DFT results

Formula & Symmetry & Case & Theory & Remark & Result \\
\hline
iron palladium & R-3m & (11-20) surface plane, slab thickness = 8.1 Å & GGA-PBE & - & density of states within about 0.2 eV of the Fermi level 0.891 states/eV per atom; spin polarisation near the Fermi level -65.32 %; largest spin moment on one atom 3.063 μB \\
D023 zirconium trialuminide & I4/mmm & (1 0 0) surface plane, slab thickness = 4.0 Å & r2SCAN meta-GGA & - & density of states within about 0.2 eV of the Fermi level 0.523 states/eV per atom \\
TaWN$_{2}$ & P-6m2 & (11-20) surface plane, slab thickness = 5.8 Å & DFT-LDA & - & density of states within about 0.2 eV of the Fermi level 0.607 states/eV per atom \\
LiAg & - & (001)-oriented slab, thickness ~9 Å, Zn replacing the outermost Ag atoms & GGA-PBE & doubtful & density of states within about 0.2 eV of the Fermi level 0.498 states/eV per atom \\
CsCl-type iron monoaluminide & - & (1 1 0) surface plane, slab thickness = 10.2 Å & GGA-PBEsol & - & density of states within about 0.2 eV of the Fermi level 1.035 states/eV per atom; spin polarisation near the Fermi level -49.61 %; largest spin moment on one atom 2.051 μB \\
WMoSi4 & P4/mmm & (101) surface, 11.9 Å film & PW91 & - & density of states within about 0.2 eV of the Fermi level 0.434 states/eV per atom \\
Sc2Al & P63/mmc & - & GGA-PBE & - & density of states within about 0.2 eV of the Fermi level 1.243 states/eV per atom \\
1T-niobium(IV) selenide & - & 2D slab, 2-layer & DFT-LDA & - & density of states within about 0.2 eV of the Fermi level 0.566 states/eV per atom \\
MnTiSe$_{3}$ & R3m & - & DFT-LDA & not the ground state & density of states within about 0.2 eV of the Fermi level 0.623 states/eV per atom; spin polarisation near the Fermi level 48.08 %; largest spin moment on one atom 4.254 μB \\
TiNbGe$_{4}$ & F222 & - & GGA-PBE & - & density of states within about 0.2 eV of the Fermi level 0.358 states/eV per atom; shear modulus (Hill average) 86.57 GPa; Young's modulus (Hill average) 211.2 GPa \\
L11 NiCu & - & - & optB88-vdW & - & density of states within about 0.2 eV of the Fermi level 0.883 states/eV per atom; mean Fermi velocity 3.415 10⁵ m/s \\
W$_{4}$Mo & Fmmm & (0 1 0) surface plane, slab thickness = 8.9 Å & GGA-PBEsol & doubtful & density of states within about 0.2 eV of the Fermi level 0.789 states/eV per atom \\